Simulation summary

LAK + Landauer transport gives an interstitial carbon impurity at the (113) twin interface in C54 TiSi2 (2.79 solute atoms per square nanometre, a-axis shortest, c-axis longest) (remark: the same calculation in r2SCAN missed its lab check on pure metals' clean boundaries; may not be converged) a segregation-induced change in GB specific resistance of 0.27 fΩ m², a specific resistance (resistance × area) of 1.93 fΩ m², a 1 − T̄ (T̄ = mean electron transmission probability) of 53.8 % and an area-normalised Landauer conductance, G/A of 0.2792 ×10¹⁵ S/m². r2SCAN predicts that the 12 O atoms (those within 4 Å of the defect) at an O vacancy (charge 0; the missing O was bonded to 2 Ga and 1 Zn; nearest metals In at 2.1 Å, Zn at 2.1 Å, Ga at 2.2 Å, Ga at 2.9 Å and In at 3.2 Å) in amorphous InGaZnO4 (remark: not checked against measurements; a learned potential made the glass) has an average initial-state O 1s BE shift vs. the same atoms in the defect-free cell of 0.15 eV.